Simulation summary

Ag₅Pt₃ (space group #166) by r²SCAN => crystal density 14.33 g cm⁻³, energy relative to competing phases 16 meV/atom, E_coh 3.97 eV atom⁻¹, N(EF) 0.40 per eV per atom
NiBaS₂ (space group #129) by r2SCAN+rVV10 => crystal density 4.93 g cm⁻³, energy relative to competing phases 18 meV/atom, E_coh 4.78 eV atom⁻¹, N(EF) 0.26 per eV per atom; vs expt.: density 4.94 g/cm³ (tetragonal, single crystal, directly measured density)
C₅N₄ (space group #161) by r²SCAN => crystal density 1.36 g cm⁻³, energy relative to competing phases 753 meV/atom, E_coh 5.61 eV atom⁻¹
GaTa₃C (space group #63) by r²SCAN => crystal density 14.23 g cm⁻³, energy relative to competing phases 4 meV/atom, E_coh 7.42 eV atom⁻¹, N(EF) 0.38 per eV per atom
Ag2CdSiS4 (space group I-42m) by r²SCAN => crystal density 4.51 g cm⁻³, energy relative to competing phases 14 meV/atom, E_coh 3.47 eV atom⁻¹
Sc2GeN (space group P63/mmc) by r²SCAN => crystal density 4.78 g cm⁻³, energy relative to competing phases 100 meV/atom, E_coh 5.61 eV atom⁻¹, N(EF) 0.27 per eV per atom
Zr₉Hf₃O₄ (space group #155) by r²SCAN => crystal density 8.30 g cm⁻³, energy relative to competing phases 4 meV/atom, E_coh 6.61 eV atom⁻¹, N(EF) 0.35 per eV per atom
SrCd2O3 (space group Immm) by r²SCAN => crystal density 6.68 g cm⁻³, energy relative to competing phases 79 meV/atom, E_coh 3.82 eV atom⁻¹
Bi₂Sr₄O (space group #107) by r2SCAN+rVV10 => crystal density 5.96 g cm⁻³, energy relative to competing phases -72 meV/atom, E_coh 3.98 eV atom⁻¹
Sn4As3 (space group I-43d) by r2SCAN+rVV10 => crystal density 6.83 g cm⁻³, energy relative to competing phases 169 meV/atom, E_coh 3.21 eV atom⁻¹, N(EF) 0.58 per eV per atom
CuSr₂GeSi₂ (space group #25) by r2SCAN+rVV10 => crystal density 4.48 g cm⁻³, energy relative to competing phases 48 meV/atom, E_coh 4.15 eV atom⁻¹, N(EF) 0.31 per eV per atom
Ga₃Hf₂ (space group #139) by r²SCAN => crystal density 10.59 g cm⁻³, energy relative to competing phases 261 meV/atom, E_coh 4.58 eV atom⁻¹, N(EF) 0.67 per eV per atom
MnNi₃Mg₃O₈ (space group #166) by r2SCAN+U => crystal density 4.92 g cm⁻³, energy relative to competing phases 7 meV/atom
Hg₂AsI₂ (space group #14), treated as non-magnetic by r2SCAN+rVV10 => crystal density 7.80 g cm⁻³, E_coh 1.70 eV atom⁻¹
D022 hafnium trialuminide (space group #139) by r²SCAN => crystal density 6.34 g cm⁻³, energy relative to competing phases 14 meV/atom, E_coh 4.73 eV atom⁻¹, N(EF) 0.29 per eV per atom
V₂PdO₆ (space group #15) by r2SCAN+U => crystal density 4.03 g cm⁻³, energy relative to competing phases 24 meV/atom
rock-salt lead(II) selenide by r²SCAN => crystal density 8.06 g cm⁻³, energy relative to competing phases -370 meV/atom, E_coh 3.35 eV atom⁻¹; vs expt.: density 8.274 g/cm³ (NaCl type, 300 K), cohesive energy 523 kJ/mol (heats of formation)
Mo₃Fe₂NaO₁₂ (space group #2) by r2SCAN+U => crystal density 3.89 g cm⁻³, energy relative to competing phases 5 meV/atom
Bi₂Ba₄I (space group #122) by r2SCAN+rVV10 => crystal density 6.14 g cm⁻³, energy relative to competing phases 33 meV/atom, E_coh 3.53 eV atom⁻¹, N(EF) 0.54 per eV per atom
Pb3Te4 (space group R-3m) by r2SCAN+rVV10 => crystal density 7.92 g cm⁻³, energy relative to competing phases 132 meV/atom, E_coh 3.05 eV atom⁻¹, N(EF) 0.59 per eV per atom
AuCsSiS₃ (space group #12) by r2SCAN+rVV10 => crystal density 4.49 g cm⁻³, energy relative to competing phases -5 meV/atom, E_coh 4.03 eV atom⁻¹
MoTaB₂ (space group #38) by r²SCAN => crystal density 11.53 g cm⁻³, energy relative to competing phases -5 meV/atom, E_coh 7.20 eV atom⁻¹, N(EF) 0.37 per eV per atom
GdCdGa (space group P-62m) by r²SCAN => crystal density 8.36 g cm⁻³, energy relative to competing phases -15 meV/atom, E_coh 3.22 eV atom⁻¹, N(EF) 0.12 per eV per atom
thallous selenide (space group #164) by HSE06+D3 => crystal density 8.87 g cm⁻³, energy relative to competing phases 15 meV/atom; vs expt.: Tl2Se (phase not stated): density 9.05 g/cm³ (298 K)
AgMg2InSe4 (space group I-42m) by r2SCAN+rVV10 => crystal density 4.55 g cm⁻³, energy relative to competing phases 17 meV/atom, E_coh 3.50 eV atom⁻¹
Ba2Cd6Ge3 (space group P-62m) by r²SCAN => crystal density 6.84 g cm⁻³, energy relative to competing phases 15 meV/atom, E_coh 2.39 eV atom⁻¹, N(EF) 0.27 per eV per atom
Ca2Ge (space group Pnma) by r²SCAN => crystal density 3.04 g cm⁻³, energy relative to competing phases -74 meV/atom, E_coh 3.41 eV atom⁻¹
Zr2ZnN (space group P63/mmc) by r²SCAN => crystal density 6.67 g cm⁻³, energy relative to competing phases 111 meV/atom, E_coh 5.47 eV atom⁻¹, N(EF) 0.40 per eV per atom
Ni₅SrAs₃ (space group #63) by r²SCAN => crystal density 7.50 g cm⁻³, energy relative to competing phases -61 meV/atom, E_coh 4.29 eV atom⁻¹, N(EF) 0.51 per eV per atom
BiLuS₃ (space group #161) by r²SCAN => crystal density 6.22 g cm⁻³, E_coh 4.42 eV atom⁻¹
Sn₂LiSe₃ (space group #71) by r2SCAN+rVV10 => crystal density 5.61 g cm⁻³, energy relative to competing phases 25 meV/atom, E_coh 3.46 eV atom⁻¹, N(EF) 0.35 per eV per atom
skutterudite Pt₄LaGe₁₂ by r²SCAN => crystal density 9.16 g cm⁻³, energy relative to competing phases 10 meV/atom, E_coh 4.72 eV atom⁻¹, N(EF) 0.59 per eV per atom